First-principles data

## ZnCd3Se2Te2 (Pmm2), V_Cd^{0} defect (site 3 of 3), 32-atom cell, from the pure elements
DFT (PBEsol) results
formation enthalpy: 2.46 eV

## Sn2CaSb (P4/mmm), O_i^{0} defect, 32-atom cell, from the pure elements
rMS-RPBEl results
remark: doubtful: it includes the strain energy of another functional's geometry
formation enthalpy: -1.59 eV

## Ga2WHf2 (P4/mbm), W_Hf^{0} defect, 30-atom cell, from the pure elements
optPBE-vdW results
remark: doubtful: it includes the strain energy of another functional's geometry
formation enthalpy: 1.05 eV

## CrAs2 (Pnn2), neutral O interstitial, 36-atom cell, As-rich
SCAN+rVV10 results
remark: doubtful: it includes the strain energy of another functional's geometry
formation enthalpy: -0.58 eV

## AlAuS2 (P2/c), V_Al^{0} defect, 32-atom cell, from the pure elements
r²SCAN+D3(BJ)-ATM results
remark: doubtful: it includes the strain energy of another functional's geometry
formation enthalpy: 5.76 eV

## TiNb2Ba3O9 (P-3m1), V_Ba^{0} defect (site 1 of 2), 30-atom cell, from the pure elements
r²SCAN-L results
remark: doubtful: it includes the strain energy of another functional's geometry
formation enthalpy: 3.63 eV

## Hf2Zr2NbS10 (P-3m1), neutral Zr vacancy, 45-atom cell, from the pure elements
DFT-LDA results
remark: doubtful: it includes the strain energy of another functional's geometry
formation enthalpy: 7.44 eV

## Ga2In3P2Sb3 (Cm), V_Ga^{0} defect (next to 4 Sb), 30-atom cell, from the pure elements
PET-OMat-S (machine-learned potential) results
formation enthalpy: 1.66 eV

## Ag2Au5Mg (C2/m), Ag_Mg^{0} defect, 32-atom cell, from the pure elements
DFT-LDA results
remark: doubtful: it includes the strain energy of another functional's geometry
formation enthalpy: 1.59 eV

## Al6Cd4O12S (I-43m), He_i^{0} defect, 46-atom cell, from the pure elements
DFT (PBEsol) results
formation enthalpy: 0.35 eV

## CuNiRu2 (P4/mmm), V_Cu^{0} defect, 36-atom cell, from the pure elements
hybrid DFT (HSE06) results
remark: doubtful: it includes the strain energy of another functional's geometry
formation enthalpy: 1.61 eV

## Ga3InP2Sb2 (R3m), V_Sb^{0} defect (next to 1 Ga and 3 In), 32-atom cell, from the pure elements
DFT (PBEsol) results
remark: doubtful
formation enthalpy: 0.78 eV

## Ga2In4P3As3 (P-4m2), As_In^{0} defect (site 1 of 2), 24-atom cell, from the pure elements
DFT (r2SCAN) results
formation enthalpy: 2.18 eV

## AlPd6Ta (P4/mmm), Ta_Al^{0} defect, 32-atom cell, from the pure elements
MACE-MPA-0 (machine-learned potential) results
formation enthalpy: 1.24 eV

## Mg2NiAg (Fm-3m), neutral Mg vacancy, 32-atom cell, from the pure elements
DFT-LDA results
formation enthalpy: 2.21 eV

## Ta2Mn3Ge (R-3m), neutral Mn vacancy, 24-atom cell, from the pure elements
r²SCAN+rVV10 results
formation enthalpy: 2.55 eV

## SnYMg2N (P4/mmm), Sn_Y^{0} defect, 30-atom cell, from the pure elements
DFT (PBEsol) results
formation enthalpy: 3.92 eV

## BaHf4S8 (R-3m), neutral Hf vacancy (site 1 of 2), 26-atom cell, from the pure elements
r²SCAN+SOC results
remark: doubtful: it includes the strain energy of another functional's geometry
formation enthalpy: 5.02 eV

## Nb2CN (P-6m2), N_C^{0} defect, 32-atom cell, from the pure elements
vdW-DF-C09 results
remark: doubtful: it includes the strain energy of another functional's geometry
formation enthalpy: -2.05 eV

## W2K4OCl10 (I4/mmm), V_Cl^{0} defect (3-fold site), 34-atom cell, from the pure elements
PET-OMAD-S (machine-learned potential) results
formation enthalpy: 2.81 eV

## SnZrBa2O6 (Fm-3m), Li_i^{0} defect, 40-atom cell, from the pure elements
SCAN results
remark: doubtful: it includes the strain energy of another functional's geometry
formation enthalpy: 2.92 eV

## Si7C (I-42m), neutral Si vacancy (site 1 of 3), 32-atom cell, Si-rich
SCAN results
remark: doubtful: it includes the strain energy of another functional's geometry
formation enthalpy: 3.70 eV

## CsCl-type GaRh, V_Rh^{0} defect, 32-atom cell, Rh-rich
DFT (PBEsol) results
formation enthalpy: 1.25 eV

## Sn2Pt4YCa (P-6m2), V_Sn^{0} defect, 32-atom cell, from the pure elements
DFT (PBEsol) results
formation enthalpy: 2.92 eV

## VCrCsCl6 (P312), Li_i^{0} defect, 27-atom cell, from the pure elements
PET-OMat-S (machine-learned potential) results
formation enthalpy: -1.66 eV

## Cd4SeTe3 (Pm), neutral Cd-on-Te antisite (site 4 of 6), 32-atom cell, from the pure elements
vdW-DF-C09 results
remark: doubtful: it includes the strain energy of another functional's geometry
formation enthalpy: 2.65 eV

## Hf4BC3 (Pm-3m), neutral C interstitial, 32-atom cell, from the pure elements
AM05 results
remark: doubtful: it includes the strain energy of another functional's geometry
formation enthalpy: 0.49 eV

## Sr3TaTi2O9 (P-3m1), neutral Sr-on-Ti antisite, 45-atom cell, from the pure elements
DFT (PBEsol) results
formation enthalpy: 3.81 eV

## HgCd2Se2Te (Cm), V_Te^{0} defect, 36-atom cell, from the pure elements
r²SCAN+D4 results
formation enthalpy: 1.93 eV

## Mo5V3N8 (P-3m1), Vac_Mo^{0} defect (site 2 of 3), 32-atom cell, from the pure elements
PET-OMat-S (machine-learned potential) results
formation enthalpy: 1.47 eV

## Zn11NiMg (P-1), O_i^{0} defect, 26-atom cell, from the pure elements
DFT (PBEsol) results
formation enthalpy: -1.88 eV

## Ag5Se (P-62m), V_Se^{0} defect, 36-atom cell, Ag-rich
DFT-LDA results
remark: doubtful: it includes the strain energy of another functional's geometry
formation enthalpy: 1.66 eV